First-principles data

We ran r²SCAN+rVV10 on monoclinic WNi<sub>3</sub>P<sub>5</sub> (space group C2/m) and found that its magnetic moment per atom is 0.00 μ_B/atom.
We ran r2SCAN on monoclinic Li<sub>4</sub>C<sub>3</sub> (space group C2/m) and found that its calculated E<sub>g</sub> is 1.26 eV.
When orthorhombic ThZr<sub>5</sub>Ni<sub>2</sub> (space group Amm2) is calculated with r2SCAN, the modulus of rigidity (G) is 30 GPa and the Young's modulus (Y) is 83 GPa.
We ran r2SCAN on monoclinic FeCo<sub>4</sub>Al (space group C2/m) and found that its modulus of rigidity (G) is 102 GPa and its Young's modulus (Y) is 258 GPa.
We ran r2SCAN on orthorhombic TaOsIr (space group Cmmm) and found that its E<sub>form</sub> is -0.53 eV per atom.
We ran r2SCAN on orthorhombic Ti<sub>3</sub>BeO (space group Cmcm) and found that its ρ is 4.53 g/cm³, its energy above the convex hull of competing phases is -2 meV atom⁻¹, its cohesive energy E<sub>c</sub> is 5.43 eV per atom and its D(E<sub>F</sub>) is 0.70 per eV per atom.
We ran HSE06 on La2NiSnO6 (space group P21/c) and found that its V/N is 12.9 Å³ per atom.
When monoclinic MnVSe<sub>3</sub>F (space group C2/m) is calculated with r²SCAN+rVV10, the maximum magnetic moment on an individual atom is 3.44 μ_B, the saturation magnetisation μ_0M_s is 0.51 T, the absolute DOS spin polarization at E<sub>F</sub> is 93 % and the min(E<sub>non</sub>-FM) − E<sub>FM</sub> is 7 meV per magnetic atom.
We ran B3LYP on orthorhombic Ca<sub>3</sub>TbAlTi<sub>3</sub>O<sub>12</sub> (space group Ibca) (remark: 4f levels left out) and found that its calculated E<sub>g</sub> (direct) is 4.40 eV and its calculated E<sub>g</sub> (with SOC) is 4.40 eV.
When tetragonal Mn<sub>9</sub>Ga<sub>5</sub>Al<sub>2</sub> (space group P4/mmm) is calculated with r2SCAN, the bulk elastic modulus is 83 GPa.
We ran r²SCAN+rVV10 on orthorhombic YAu<sub>3</sub>P<sub>2</sub> (space group Ibam) and found that its ρ is 9.24 g/cm³, its energy above the convex hull of competing phases is 138 meV atom⁻¹ and its cohesive energy E<sub>c</sub> is 4.34 eV per atom.
We ran HSE06 with spin-orbit coupling on rhombohedral K<sub>3</sub>SbTe<sub>3</sub>Se (space group R3m) and found that its HSE06 band gap including spin-orbit coupling is 1.17 eV, its HSE06 valence-band split-off gap Δ<sub>so</sub> is 0.446 eV, its valence-band-edge spin splitting calculated with HSE06 is 9 meV, its Rashba parameter at the valence band maximum (HSE06) is 0.22 eV Å, its HSE06 share of the spin texture along one axis near the VBM is 50 % and its HSE06-calculated overall uniaxial share of spin polarisation at the valence band edge is 50 %.
We ran r2SCAN on Ba3ScInN4 (space group P21/m) and found that its E<sub>form</sub> is -0.91 eV per atom.
We ran r2SCAN on the (11-20) surface of Zr2AlN (space group P63/mmc) and found that its WF is 3.09 eV.
When monoclinic RbLuZnWO<sub>6</sub> (space group P2<sub>1</sub>) is calculated with r²SCANh, the magnetic moment per atom is 0.00 μ_B/atom.
We ran r²SCAN+rVV10 on monoclinic Nb<sub>3</sub>Rh<sub>2</sub>As<sub>2</sub> (space group C2/m) and found that its V/N is 15.9 Å³ per atom.